According to DFT (LDA), ZrIrCoAl (space group F-43m, cubic) has a N(E) within ~0.2 eV of EF of 0.616 states/eV per atom, an average band velocity magnitude at EF of 3.109 10⁵ m/s, a spin polarisation near the Fermi level of -4.25 % and a largest single-site spin moment (m_max) of 0.700 μ_B.